Simulation summary

| Crystal | Case | Functional | Remark | Nuclear quadrupole coupling constant C_Q of ⁶⁷Zn [MHz] | EFG tensor asymmetry |
|---|---|---|---|---|---|
| InGaZnO4 in the amorphous phase | Zn atom (bonded to 4 O; 3.78 Å from the defect) at interstitial H (charge -1; as H on metal; nearest metals Zn at 1.7 Å, Ga at 1.8 Å, Zn at 2.7 Å, Ga at 2.9 Å and Zn at 3.0 Å) | r2SCAN | such values missed their lab check; a learned potential made the glass; usually not the lowest form at this charge | -20.1 | 0.71 |